FeCoB2 [Imma] was studied in MACE-MPA-0 (machine-learned potential), where its volume equals 7.8 Å³ per atom.

ZrTaNbReS8 [Cm] was studied in r2SCAN+D3(BJ), where its energy of formation equals -1.20 eV per atom.

Fe3Co3Ni [I4mm] ((110)-plane biaxial strain: -1.2%) was studied in PBEsol, where its volume equals 10.6 Å³ per atom.

PbZnTe2 [P4/mmm] was studied in r2SCAN, where its calculated band gap equals 0.00 eV.

Pb4GeSe5 [I4] was studied in PET-MAD-S 1.6 (machine-learned potential), where its energy of formation equals -0.57 eV per atom.

Within HSE06, Sc8Pt4Cu2ZnCd [P2/m] (-0.8% biaxial strain in the (001) plane) is found to have a calculated band gap of 0.00 eV.

Nb5Ir [Cmmm] was studied in PBEsol, where its density of states within about 0.2 eV of the Fermi level equals 0.588 states/eV per atom.

Within LAK, h-ZrRuP [P-62m] ((11-20)-plane biaxial strain: -1%) (remark: doubtful: the average over energy may be far from the value at the Fermi level itself, and can even change the other way) is found to have a density of states within about 0.2 eV of the Fermi level of 0.585 states/eV per atom.

Within PBEsol, WCo4Au4 [Cm] is found to have an energy of formation of 0.23 eV per atom.

Within PBEsol, AuTaBr6 [R-3] (at 8 GPa) is found to have a mean electron mass of 1.07 electron masses.

Na2HI [P4/mmm] was studied in PBEsol, where its volume equals 27.0 Å³ per atom.

Ag8Cu [C2/m] was studied in r2SCAN, where its calculated band gap equals 0.00 eV.

Within WC, TiGa2 [Cmmm] (-1.2% strain applied along the [010] axis) is found to have a density of states within about 0.2 eV of the Fermi level of 0.393 states/eV per atom.

Within vdW-DF-cx, MgSn2ZnO4 [Imm2] is found to have an energy of formation of -1.54 eV per atom.

ScNbInC [P-3m1] was studied in MACE-MPA-0 (machine-learned potential), where its shear modulus (Hill average) equals 63.09 GPa, its Young's modulus (Hill average) equals 159.4 GPa, its elastic constant C11 equals 209.7 GPa, its elastic constant C12 equals 81.60 GPa, its elastic constant C13 equals 59.24 GPa and its elastic constant C33 equals 193.1 GPa.

ZrW2AlC2 [P63/mmc] was studied in PET-OMat-S (machine-learned potential), where its volume equals 13.2 Å³ per atom.